DFT results

| Crystal | Space group | System | Functional | Remark | Result |
|---|---|---|---|---|---|
| Pb3CdS2Se2 | R-3m, no. 166 | - | HISS+SOC | - | calculated direct gap Eg,dir 0.789 eV |
| Zr5Sn3P | P63/mcm, no. 193 | substitutional antimony impurity at the tin site, 1 in 12 | DFT (LDA) | - | mean density of states in a window of roughly ±0.4 eV centred on EF 0.510 states/eV per atom |
| YCuPbS3 | Pnma, no. 62 | substitutional tin impurity at the lead site, 1 in 8 | r2SCAN+rVV10 | doubtful: it includes the strain energy of another functional's geometry | substitutional energy 0.64 eV |
| LiCdBO3 | P-1, no. 2 | (001) slab, 16.5 Å film | hybrid DFT (HSE06) | - | nearest-neighbor distance averaged over all atoms 1.592 Å; slab thickness d between the centres of the outermost atoms 14.57 Å; minimum interatomic distance 1.363 Å |
| Ru4Co5 | I4/mmm | - | TM | doubtful | calculated energy gap 0.00 eV |
| ScAuAg | - | film, in (100) orientation,, about 9 Å thick, with Pd for the outermost Ag | HISS+SOC | - | E_vac − EF 3.95 eV |
| Ba3Fe2SnO9 | P4/mmm, no. 123 | neutral barium vacancy (site 1 of 2), 30-atom cell | DFT (r2SCAN) | doubtful | DOS spin polarization near EF -11.06 %; total spin magnetic moment of the cell 14.45 Bohr magnetons |
| Ni6Sn7Bi | Pm, no. 6 | substitutional lead impurity at the tin site (site 5 of 7), 1 in 14 | DFT (r2SCAN) | - | substitutional energy 0.52 eV |
| In2Ga2S3Se | - | sheet | DFT (r2SCAN) | - | hole effective mass (harmonic mean over directions) 3.545 m0 |
| Ba4SbTe2Br | I4/mmm, no. 139 | neutral antisite tellurium on the antimony sublattice, 40-atom cell, from the pure elements | hybrid DFT (HSE06) | doubtful: it includes the strain energy of another functional's geometry | E_form -1.02 eV |
| IrZn2Ge | - | film, in (0001) orientation,, about 8 Å thick (on the ordered crystal's own axes) | DFT (LDA) | - | mean density of states in a window of roughly ±0.2 eV centred on EF 0.229 states/eV per atom |
| In2Ga4Te3S3 | - | Bi substituting for Te (next to 3 Ga) in a sheet, 1 in 9 | DFT (r2SCAN) | doubtful | E_vac − EF 5.57 eV |
| LaAu3In4 | P4/mmm, no. 123 | neutral indium vacancy, 32-atom cell | r2SCAN+D3(BJ)-ATM | - | mean density of states in a window of roughly ±0.4 eV centred on EF 0.441 states/eV per atom |
| Co3Si | Pm-3m, no. 221 | - | PBEsol+DMFT | - | largest long-lived d-shell local moment in the paramagnetic state 0.478 Bohr magnetons; largest instantaneous d-electron local moment 1.495 Bohr magnetons; mass enhancement factor 1.829 |
| WMo2VTe8 | P3m1, no. 156 | neutral tellurium vacancy (site 4 of 8), 36-atom cell, from the pure elements | r2SCAN+rVV10 | - | E_form 2.07 eV |
| GaAl4As2Sb3 | Cm, no. 8 | - | rev-vdW-DF2 | - | calculated largest eigenvalue gap in the neighborhood of the Fermi level 0.845 eV; calculated energy gap between occupied and unoccupied states 0.845 eV |
| Ba2SrLu2O5Te | I4/mmm, no. 139 | - | DFT (r2SCAN) | doubtful | hole effective mass (harmonic mean over directions) 0.706 m0 |
| Mn4FePtNi4 | P4/m, no. 83 | (110) slab, 4.7 Å film | hybrid DFT (HSE06) | - | mean density of states in a window of roughly ±0.2 eV centred on EF 0.321 states/eV per atom; DOS spin polarization near EF -16.42 %; maximum local spin moment 4.268 Bohr magnetons |
| Ti2Sn | Pnma | (001) surface, 4.3 Å film | DFT-PBEsol | - | E_surf 1.80 J m⁻² |
| Zr2ScRhCu2Al3 | Amm2, no. 38 | - | r2SCAN+rVV10 | doubtful: the average over energy may be far from the value at the Fermi level itself, and can even change the other way | mean density of states in a window of roughly ±0.4 eV centred on EF 0.719 states/eV per atom |
| Cu3Au-type PtNi3 | - | - | DFT (LDA) | - | mean density of states in a window of roughly ±0.4 eV centred on EF 1.666 states/eV per atom; DOS spin polarization near EF -41.07 %; maximum local spin moment 0.609 Bohr magnetons |
| MnCo2Ge | Fm-3m | Re substituting for Mn, 1 in 8 | SOGGA | - | mean density of states in a window of roughly ±0.4 eV centred on EF 0.459 states/eV per atom; total spin magnetic moment of the cell 40 Bohr magnetons; maximum local spin moment 3.104 Bohr magnetons |
| Sc3Hf2NbN6 | C2/m, no. 12 | (010) slab, 14.1 Å film | DFT-PBEsol | - | E_surf 3.04 J m⁻² |
| BaPd2Al9 | P6/mmm, no. 191 | neutral antisite aluminum on the palladium sublattice, 24-atom cell, from the pure elements | TM | doubtful: it includes the strain energy of another functional's geometry | E_form 3.10 eV |